Calculations on a free-standing (001) slab of tetragonal (P42/nmc) HfO2 with 2 cation layers (clean slab with symmetry constraints, indexed to a 3.6 × 3.6 × 5.2 Å bulk cell) with one-shot HSE06 on r2SCAN+rVV10 orbitals and geometries (remark: not checked against measurements; keeps its phase only while its symmetry is held; the k-mesh can miss a band edge) yield a mean electron affinity χ of the two faces, referenced to the bulk conduction band minimum of 2.00 eV.